Computed values

- RbHfAsS [P4/nmm]: r2SCAN density 4.94 g/cm^3, energy relative to the most stable decomposition products 30 meV/atom, cohesive energy 4.56 eV per atom
- BaCu₂CdO₄ [I4̄2m]: PBEsol density 6.78 g/cm^3, energy relative to the most stable decomposition products 69 meV/atom, density of states at the Fermi energy 0.28 per eV per atom